Calculated properties

Task: estimate the a collision-limit estimate on ωB97M(2)//PBE0-D3(BJ) result for the gas-phase reaction GaCl2(NH2) → GaCl(NH2) + Cl (remark: not checked against measurements).
Answer: maximum possible log10 k∞ at 200 °C, k∞ in s⁻¹ -29.6, maximum possible log10 k∞ at 300 °C, k∞ in s⁻¹ -21.4 and maximum possible log10 k∞ at 400 °C, k∞ in s⁻¹ -15.7

Task: estimate the a collision-limit estimate on r2SCAN-D4//PBE0-D3(BJ) result for the gas-phase reaction SeH(NCO) → SeH + NCO (remark: not checked against measurements).
Answer: maximum possible log10 k∞ at 200 °C, k∞ in s⁻¹ -9.3, maximum possible log10 k∞ at 300 °C, k∞ in s⁻¹ -4.7 and maximum possible log10 k∞ at 400 °C, k∞ in s⁻¹ -1.5

Task: estimate the a collision-limit estimate on r2SCAN-D4//PBE0-D3(BJ) result for the gas-phase reaction Ti(NMe2)3(dmp) → Ti(NMe2)3 + dmp (dmp: 3-dimethylaminopropyl) (remark: not checked against measurements).
Answer: maximum possible log10 k∞ at 200 °C, k∞ in s⁻¹ -7.1, maximum possible log10 k∞ at 300 °C, k∞ in s⁻¹ -2.0 and maximum possible log10 k∞ at 400 °C, k∞ in s⁻¹ 1.5

Q: What does a collision-limit estimate on PBE0-D3(BJ) give for the gas-phase reaction SeMe(NHtBu) → SeMe + NHtBu (remark: not checked against measurements)?
A: The maximum possible log10 k∞ at 200 °C, k∞ in s⁻¹ is -5.2, the maximum possible log10 k∞ at 300 °C, k∞ in s⁻¹ is -1.0 and the maximum possible log10 k∞ at 400 °C, k∞ in s⁻¹ is 2.0.

Q: What does a collision-limit estimate on ωB97M-V//PBE0-D3(BJ) give for the gas-phase reaction SiF4(NHMe2) → SiF4 + HNMe2 (remark: not checked against measurements)?
A: The maximum possible log10 k∞ at 200 °C, k∞ in s⁻¹ is 12.1.

Task: estimate the a collision-limit estimate on ωB97M(2)//PBE0-D3(BJ) result for the gas-phase reaction Ir(Me-amd)(CO)2 → Ir(Me-amd)(CO) + CO (Me-amd: N,N'-dimethylacetamidinato) (remark: not checked against measurements).
Answer: maximum possible log10 k∞ at 200 °C, k∞ in s⁻¹ -12.6, maximum possible log10 k∞ at 300 °C, k∞ in s⁻¹ -7.1 and maximum possible log10 k∞ at 400 °C, k∞ in s⁻¹ -3.3

Q: What does a collision-limit estimate on CCSD(T)//PBE0-D3(BJ) give for the gas-phase reaction [InEtCl2]2 → 2 InEtCl2 (remark: not checked against measurements)?
A: The maximum possible log10 k∞ at 200 °C, k∞ in s⁻¹ is 4.6, the maximum possible log10 k∞ at 300 °C, k∞ in s⁻¹ is 7.3 and the maximum possible log10 k∞ at 400 °C, k∞ in s⁻¹ is 9.2.

Q: What does a collision-limit estimate on ωB97M(2)//PBE0-D3(BJ) give for the gas-phase reaction SiMe3(NCO) → SiMe3 + NCO (remark: not checked against measurements)?
A: The maximum possible log10 k∞ at 200 °C, k∞ in s⁻¹ is -39.8, the maximum possible log10 k∞ at 300 °C, k∞ in s⁻¹ is -29.6 and the maximum possible log10 k∞ at 400 °C, k∞ in s⁻¹ is -22.5.

Task: estimate the a collision-limit estimate on ωB97M-V//PBE0-D3(BJ) result for the gas-phase reaction SO2Cl2 → SO2Cl + Cl (remark: not checked against measurements).
Answer: maximum possible log10 k∞ at 200 °C, k∞ in s⁻¹ -10.2, maximum possible log10 k∞ at 300 °C, k∞ in s⁻¹ -5.3 and maximum possible log10 k∞ at 400 °C, k∞ in s⁻¹ -1.9

Q: What does a collision-limit estimate on ωB97M-V//PBE0-D3(BJ) give for the gas-phase reaction CdH2 → CdH + H (remark: not checked against measurements)?
A: The maximum possible log10 k∞ at 200 °C, k∞ in s⁻¹ is -17.2, the maximum possible log10 k∞ at 300 °C, k∞ in s⁻¹ is -11.3 and the maximum possible log10 k∞ at 400 °C, k∞ in s⁻¹ is -7.1.

Q: What does a collision-limit estimate on PBE0-D3(BJ) give for the gas-phase reaction Y(OtBu)3 → Y(OtBu)2 + OtBu (remark: not checked against measurements)?
A: The maximum possible log10 k∞ at 200 °C, k∞ in s⁻¹ is -30.1, the maximum possible log10 k∞ at 300 °C, k∞ in s⁻¹ is -21.5 and the maximum possible log10 k∞ at 400 °C, k∞ in s⁻¹ is -15.5.

Task: estimate the a collision-limit estimate on ωB97M-V//PBE0-D3(BJ) result for the gas-phase reaction Ir(thd)(CO)2 → Ir(CO)2 + thd (thd: 2,2,6,6-tetramethyl-3,5-heptanedionato) (remark: not checked against measurements; spin-orbit coupling is treated only roughly).
Answer: maximum possible log10 k∞ at 200 °C, k∞ in s⁻¹ -26.0, maximum possible log10 k∞ at 300 °C, k∞ in s⁻¹ -17.8 and maximum possible log10 k∞ at 400 °C, k∞ in s⁻¹ -12.0

Q: What does a collision-limit estimate on ωB97M(2)//PBE0-D3(BJ) give for the gas-phase reaction TiCp(OMe)3 → TiCp(OMe)2 + OMe (remark: not checked against measurements)?
A: The maximum possible log10 k∞ at 200 °C, k∞ in s⁻¹ is -20.0, the maximum possible log10 k∞ at 300 °C, k∞ in s⁻¹ is -13.2 and the maximum possible log10 k∞ at 400 °C, k∞ in s⁻¹ is -8.4.

Q: What does a collision-limit estimate on PBE0-D3(BJ) give for the gas-phase reaction [MgI2]2 → 2 MgI2 (remark: not checked against measurements)?
A: The maximum possible log10 k∞ at 200 °C, k∞ in s⁻¹ is 0.8, the maximum possible log10 k∞ at 300 °C, k∞ in s⁻¹ is 3.6 and the maximum possible log10 k∞ at 400 °C, k∞ in s⁻¹ is 5.6.

Q: What does a collision-limit estimate on ωB97M(2)//PBE0-D3(BJ) give for the gas-phase reaction AsCl2(NEtMe) → AsCl2 + NEtMe (remark: not checked against measurements)?
A: The maximum possible log10 k∞ at 200 °C, k∞ in s⁻¹ is -9.0, the maximum possible log10 k∞ at 300 °C, k∞ in s⁻¹ is -4.0 and the maximum possible log10 k∞ at 400 °C, k∞ in s⁻¹ is -0.5.

Task: estimate the a collision-limit estimate on ωB97M(2)//PBE0-D3(BJ) result for the gas-phase reaction AlCl3(NCMe) → AlCl3 + MeCN (NCMe: acetonitrile) (remark: not checked against measurements).
Answer: maximum possible log10 k∞ at 200 °C, k∞ in s⁻¹ 4.5, maximum possible log10 k∞ at 300 °C, k∞ in s⁻¹ 6.8 and maximum possible log10 k∞ at 400 °C, k∞ in s⁻¹ 8.4

Task: estimate the a collision-limit estimate on ωB97M(2)//PBE0-D3(BJ) result for the gas-phase reaction Mn(tfac)2 → Mn(tfac) + tfac (tfac: trifluoroacetylacetonato) (remark: not checked against measurements).
Answer: maximum possible log10 k∞ at 200 °C, k∞ in s⁻¹ -29.2, maximum possible log10 k∞ at 300 °C, k∞ in s⁻¹ -20.5 and maximum possible log10 k∞ at 400 °C, k∞ in s⁻¹ -14.4

Task: estimate the a collision-limit estimate on ωB97M(2)//PBE0-D3(BJ) result for the gas-phase reaction Rh(EtCp)(chd) → Rh(chd) + EtCp (chd: 1,3-cyclohexadiene) (remark: not checked against measurements; far from the other functionals; a structure keeps a stray imaginary mode).
Answer: maximum possible log10 k∞ at 200 °C, k∞ in s⁻¹ -32.5, maximum possible log10 k∞ at 300 °C, k∞ in s⁻¹ -23.1 and maximum possible log10 k∞ at 400 °C, k∞ in s⁻¹ -16.5

Q: What does a collision-limit estimate on ωB97M(2)//PBE0-D3(BJ) give for the gas-phase reaction Fe(OAc)2 → Fe(OAc) + OAc (remark: not checked against measurements; the functionals disagree widely; a ground state's spin is unsure)?
A: The maximum possible log10 k∞ at 200 °C, k∞ in s⁻¹ is -33.3, the maximum possible log10 k∞ at 300 °C, k∞ in s⁻¹ is -24.1 and the maximum possible log10 k∞ at 400 °C, k∞ in s⁻¹ is -17.6.

Q: What does a collision-limit estimate on ωB97M(2)//PBE0-D3(BJ) give for the gas-phase reaction Mg(acac)2 → Mg(acac) + acac (acac: acetylacetonato) (remark: not checked against measurements)?
A: The maximum possible log10 k∞ at 200 °C, k∞ in s⁻¹ is -35.8, the maximum possible log10 k∞ at 300 °C, k∞ in s⁻¹ is -25.8 and the maximum possible log10 k∞ at 400 °C, k∞ in s⁻¹ is -18.8.

Q: What does a collision-limit estimate on ωB97M-V//PBE0-D3(BJ) give for the gas-phase reaction Ta(NtBu)(OMe)3 → Ta(NtBu)(OMe)2 + OMe (remark: not checked against measurements)?
A: The maximum possible log10 k∞ at 200 °C, k∞ in s⁻¹ is -30.5, the maximum possible log10 k∞ at 300 °C, k∞ in s⁻¹ is -21.5 and the maximum possible log10 k∞ at 400 °C, k∞ in s⁻¹ is -15.2.

Q: What does a collision-limit estimate on ωB97M-V//PBE0-D3(BJ) give for the gas-phase reaction LaCp2(OSiMe3) → LaCp2 + OSiMe3 (remark: not checked against measurements)?
A: The maximum possible log10 k∞ at 200 °C, k∞ in s⁻¹ is -43.2, the maximum possible log10 k∞ at 300 °C, k∞ in s⁻¹ is -32.4 and the maximum possible log10 k∞ at 400 °C, k∞ in s⁻¹ is -24.9.

Task: estimate the a collision-limit estimate on ωB97M(2)//PBE0-D3(BJ) result for the gas-phase reaction Y(vinyl)Cl2 → YCl2 + vinyl (remark: not checked against measurements).
Answer: maximum possible log10 k∞ at 200 °C, k∞ in s⁻¹ -19.0, maximum possible log10 k∞ at 300 °C, k∞ in s⁻¹ -12.5 and maximum possible log10 k∞ at 400 °C, k∞ in s⁻¹ -7.9

Task: estimate the a collision-limit estimate on r2SCAN-D4//PBE0-D3(BJ) result for the gas-phase reaction ZnH(OH) → ZnH + OH (remark: not checked against measurements).
Answer: maximum possible log10 k∞ at 200 °C, k∞ in s⁻¹ -29.0, maximum possible log10 k∞ at 300 °C, k∞ in s⁻¹ -20.9 and maximum possible log10 k∞ at 400 °C, k∞ in s⁻¹ -15.3